Calculated properties

| Crystal | Space group | Functional | States at the Fermi level [per eV per atom] |
|---|---|---|---|
| zirconium aluminum germanide (Zr4AlGe7) | I-4m2, No. 119 | r²SCAN | 0.19 |
| intermetallic Y3Pd3Zn8 | Immm, No. 71 | r²SCAN | 0.43 |